Calculated properties

crystal	space group	theory	surface energy [J/m²]
NiPt₈(411)	I4/mmm	r2SCAN meta-GGA	1.84